Within DFT-r2SCAN, Si₃B₁₀C in Cm, monoclinic is found to have a formation energy of 0.03 eV atom⁻¹. Within DFT-r2SCAN, Pd₂HfO₆ in Pbcn, orthorhombic is found to have a mass density of 8.13 g/cm³, an energy above the convex hull of competing phases of 59 meV/atom and a crystal binding energy relative to isolated atoms of 5.02 eV atom⁻¹.